BaLaAu2Zn2 [P-3m1] | GGA-PBEsol | calculated band gap 0.0 eV
ordered Cs$_{0.5}$K$_{0.5}$H [R3m], on the lattice of CsRbH2 | GGA-PBEsol | calculated band gap 2.5 eV
ZnPt$_{2}$Zr [Fm$\bar{3}$m] | GGA-PBEsol | calculated band gap 0.0 eV
ScMgNO [P4/mmm], -1.2% uniaxial strain along [001] | r²SCAN | calculated band gap 1.3 eV